Simulation summary

Task: estimate the rev-vdW-DF2 result for the reaction NH3* + I* → NH2* + HI* on Si-terminated NiSi2(111) (remark: not checked against measurements).
Answer: reaction energy with each species adsorbed separately 1.12 eV

Task: estimate the HSE06 on r²SCAN+rVV10 geometries result for Gd(Hf) substitutional point defect at the 180° domain wall with (100) wall plane in FE orthorhombic Pca2_1 Hf0.5Zr0.5O2 (tetragonal distortion pattern retained, polar layers in registry, cations ordered in alternating (001) planes, q = -1, defect at fractional coordinates (0, 0, 0) of the nonpolar parent, 51 Å² of wall per defect, wall migration without O atoms leaving their cation tetrahedra) (remark: not checked against measurements; the fixed cell favours places midway through a step; depends on the cell's width; uncorrected for its images' field, which can attract the wall).
Answer: activation energy for the domain wall to step through the defect (easier direction) 0.021 eV, energy barrier for the domain wall to step through the defect in the harder direction 0.021 eV, overall activation energy for the domain wall to cross the defect, easier direction 0.360 eV and overall activation energy for the domain wall to cross the defect, harder direction 0.361 eV

Task: estimate the HSE06 on r²SCAN geometries result for AlN (P63mc, hexagonal) (hexagonal wurtzite, tensile loading parallel to [2-1-10], cell otherwise free to deform) (remark: the same calculation in r2SCAN missed its lab check).
Answer: tensile σ_ideal (estimated at r2SCAN ε_peak) 36.3 GPa

Task: estimate the LAK on r²SCAN geometries result for an H atom (neighbours Ga at 1.68 Å (which has 3 O), Zn at 1.71 Å (3 O); nearest O at 2.71 and 2.84 Å) at an O vacancy holding one H (charge -1; as H on metal; the missing O was bonded to 2 Ga and 1 Zn; nearest metals Zn at 1.6 Å, Ga at 1.8 Å, Zn at 3.0 Å, Ga at 3.2 Å and Zn at 3.3 Å) in Ga-Zn-O in the amorphous phase (Ga:Zn at. ratio 1:2) (remark: such values missed their lab check, which had only other elements; a learned potential made the glass; metals trap two of the electrons, and in HSE06 such forms are almost never as stable as charge +1).
Answer: ²H QCC (C_Q) 0.083 MHz and asymmetry η_Q of the quadrupole coupling tensor 0.13

Task: estimate the RPBE//rev-vdW-DF2 result for the reaction MoO2Cl2* → MoOCl2* + O* on Mo/N-terminated β-Mo2N(001) (remark: this method puts whole depositions too far uphill).
Answer: reaction energy with each species adsorbed separately 1.20 eV

Task: estimate the r²SCAN+rVV10 result for AlCl3 adsorbed on α-quartz SiO2(10-10) with 7.6 vicinal silanols per nm² (adsorbed as the whole molecule, 0.76 per square nanometre).
Answer: energy cost of deforming the surface to its adsorbed geometry 0.57 eV, adsorbate deformation energy 0.45 eV, adsorbate-surface interaction energy relative to the deformed fragments -2.81 eV, E_c^nl contribution to E_ads -0.31 eV, ΔE_ZPE on adsorption 0.03 eV and highest harmonic ν̃ of the adsorbate 558 cm⁻¹

Q: What does RPBE on r²SCAN+rVV10 geometries give for one Fe atom on a free-standing h-BN monolayer with a four-atom vacancy (one N atom plus its three nearest neighbors removed) (remark: the same calculation in r2SCAN+rVV10 missed its lab check)?
A: The E_ads at the most favorable site, referenced to the isolated atom, positive for binding is 5.91 eV, the energy of the transition state for crossing the sheet, with the free atom as zero is -5.84 eV, the energy relative to an adatom on the pristine sheet at its deepest site is -6.06 eV and the energy of the penetration transition state referenced to the adatom on the pristine sheet is -5.99 eV.

Q: What does DFT-PBEsol give for the band of the Si-H stretch of SiH bonded to three Si (the higher in wavenumber of 2 such; 2 modes per cell) at the reacting site after the step Si-H* + Hf(NEtMe)4 → Si-Hf(NEtMe)3* + HNEtMe on Si(111), with one H on each top Si atom (1.2 nm² cell) (remark: the product may have lower forms)?
A: The average length of the stretching bonds is 1.508 angstrom.

Task: estimate the RPBE//rev-vdW-DF2 result for the reaction Ir(CH3C(O)CC(CH3)O)(acac)* → Ir(acac)* + CH3C(O)CC(CH3)O* on Ir(211) (acac: acetylacetonate).
Answer: forward barrier E_a,fwd, referenced to the adsorbed reactant 1.04 eV

Q: What does transition-state theory on ωB97M-V//r²SCAN+rVV10 give for the reaction [C2H2N3]* + Ru(EtCp)2 → EtCp* + [C2H2N3]Ru(EtCp) (Ru(EtCp)2 = bis(ethylcyclopentadienyl)ruthenium) at a full inhibitor layer of 1,2,4-triazole (bound by triazole + NH2* → C2H2N3* + NH3; 3.4 per nm²), less one molecule per cell, on amorphous Si3N4 with 4.3 NH2 and 4.3 NH per 100 Å² of surface (supercell area 1.16 nm², p_gas = 10 Pa) (remark: not checked against measurements; from a constrained structure, not a true saddle; its edge-sharing tetrahedra may be unusually reactive; one patch of a glass that a learned potential made; the final products' energy is unknown; the slab has a lower form; with estimated vibrations)?
A: The log10 of the site-normalised net rate (s⁻¹) at 150 °C, parallel reactions not considered is -58.0, the log10 of the site-normalised net rate (s⁻¹) at 250 °C, parallel reactions not considered is -46.8 and the log10 of the site-normalised net rate (s⁻¹) at 350 °C, parallel reactions not considered is -39.5.

Q: What does CCSD(T)//PBE0-D3(BJ) give for the gas-phase reaction SiH3Me + H2O → SiH3(OH) + CH4?
A: The ΔH_rxn at 298 K is -87.2 kJ mol⁻¹.

Task: estimate the DFT-r2SCAN result for migration of the H interstitial in AlN2Ti (I41/amd, tetragonal) (at the highest-energy saddle point for 3D diffusion, H coordinated by 1 N and 1 Ti).
Answer: d_min(H-N) 1.35 angstrom, d_min(H-Ti) 1.69 angstrom, shortest distance from H to any N site of the undistorted host lattice 1.34 angstrom and site-to-site distance d for the H jump 0.88 angstrom

Task: estimate the r²SCAN+rVV10 result for tetrakis(dimethylamido)hafnium adsorbed on a full inhibitor layer of 1-hexyne (bound by BuCCH → C6H9* + ½ H2; 6.3 per nm²) on Ru(0001) (clean surface) (1.57 nm² of surface per supercell) (remark: not checked against measurements).
Answer: energy of molecular adsorption, with negative values meaning bound -0.64 eV

Q: What does RPBE give for P substituting for Al at the Σ3 (112)[1-10] symmetric tilt grain boundary in NiAl with the CsCl structure (0.80 nm² per solute atom) (remark: not checked against measurements)?
A: The impurity segregation energy at the most favourable site with respect to a substitutional lattice site in bulk NiAl (negative = exothermic) is -0.38 eV.

Q: What does r²SCAN+rVV10 give for the polar Pca2₁ phase of HfO2 with 12.5 cat.% La and 12.5 cat.% Ta (no applied stress, one quasirandom Hf24La4Ta4O64 supercell, single-domain homogeneous reversal by way of the T phase (P4_2/nmc)) (remark: the polar phase is strongly distorted; the tetragonal structure is no minimum here, so the path may pass by others)?
A: The volume per cation site (TS) is 35.02 Å3 and the theoretical E_g (at the transition state) is 4.18 eV.

Task: estimate the DD-RSH-CAM result for Zr on the Ga site in α-Ga2O3.
Answer: r_min(Zr–O), charge state q = +1 2.00 angstrom and off-centre displacement of the Zr atom at charge +1 0.05 angstrom

Q: What does ωB97X-D3(BJ) give for gaseous WCp(CO)2⁺ (singlet, cation of: dicarbonyl(cyclopentadienyl)tungsten) (remark: a ground state's spin is unsure)?
A: The minimum W–C distance between central atom and ligand is 2.011 angstrom, the longest centre–ligand distance r_max(W–C) is 2.379 angstrom, the bond angle ∠(C–W–C) is 78 deg and the C–W–Cp bond angle is 118 deg.

Q: What does optB88-vdW//rev-vdW-DF2 give for adsorbed (CH3)3CN on the Si-terminated (112) surface of tetragonal WSi2 (slab area 1.66 × 10⁻¹⁴ cm² per cell) (remark: not checked against measurements; the surface itself rearranges; a forced packing, past saturation)?
A: The average formation energy ΔE_form per adsorbed species at 4.8 adsorbates/nm², with gaseous CH4, NH3 and H2 as references is 2.92 eV.

Task: estimate the transition-state theory on optB88-vdW//r²SCAN+rVV10 result for H2O adsorbed on a full inhibitor layer of trimethoxy(propyl)silane (bound by Si(nPr)(OMe)3 → SiC5H13O2* + CH2O* + ½ H2; 2.0 per nm²) on Mo(110) (clean surface) (1.54 nm² of surface per supercell) (remark: r2SCAN+rVV10 missed its lab check on layers' densities and losses).
Answer: activation energy of non-dissociative desorption at 250 °C (Arrhenius) 0.38 eV, lg(k_des/s⁻¹), molecular desorption, T = 150 °C 11.9 and lg(k_des/s⁻¹), molecular desorption, T = 250 °C 12.8

Q: What does ωB97M-V//ωB97X-D3(BJ) give for the gas-phase dissociation MeCpH → MeCp + H (parent molecule: 1-methylcyclopentadiene) (remark: not checked against measurements)?
A: The bond cleavage energy at 0 K is 3.38 eV.

Task: estimate the ωB97M-V//ωB97X-D3(BJ) result for gaseous BHCl2 (name: dichloroborane).
Answer: ionisation energy (vertical) 11.88 eV and IP_ad 11.31 eV

Q: What does scalar-relativistic LDA give for the Cd + Hg system (two neutral atoms in free space) (b = 0 trajectory on the lowest electronic state found, as a function of relative translational energy) (remark: not checked against measurements)?
A: The closest-approach distance at 1 eV is 2.285 angstrom, the closest-approach distance at 3 eV is 2.080 angstrom, the closest-approach distance at 10 eV is 1.818 angstrom, the closest-approach distance at 30 eV is 1.565 angstrom, the closest-approach distance at 100 eV is 1.276 angstrom and the closest-approach distance at 300 eV is 1.014 angstrom.

Q: What does rev-vdW-DF2 give for tantalum cluster (n = 3) on a bare GaN(10-10) substrate (without surface reaction) (remark: the same calculation in r2SCAN+rVV10 missed its lab check; rests on an intact structure that is metastable against reacting with the surface; the flat form isn't level)?
A: The energy of the heaped or upright form less the flat-lying form is 1.92 eV.

Q: What does DD-r²SCAN give for the N–Ga complex (N_O–Ga_Zn) in GaInO4Zn (P2/m, monoclinic) (ordered cation arrangement, most stable geometry at each charge q) (remark: the supercell may bias an open shell's anisotropy; not checked against measurements)?
A: The minimum eigenvalue of the elastic dipole tensor P(q = +1), electron chemical potential at the VBM (positive for a defect that expands the host) is -1.0 eV, the middle principal elastic dipole moment at charge +1, Fermi level at VBM (sign convention: positive expands the crystal) is -0.1 eV and the largest principal elastic dipole component, q = +1, Fermi level referenced to and set at the VBM (positive sign for lattice dilation) is 7.2 eV.